First-principles data

RPBE predicts that substitutional Mn at the Al site of the Σ5 (310)[001] symmetric tilt grain boundary in CsCl-type RuAl (Γ = 1/0.84 atoms/nm²) (remark: not checked against measurements; the host has moments that may be an artifact) has a Rice-Wang change in cleavage work per impurity atom (negative when embrittling), impurity at its minimum-energy site on either cleaved surface of 0.05 eV.